r2SCAN gives the Cs-Pb-Sn-Bi compound Cs<sub>2</sub>PbSnBi<sub>2</sub> (P2<sub>1</sub>2<sub>1</sub>2<sub>1</sub>) a net magnetic moment μ of 0.0 μB per atom.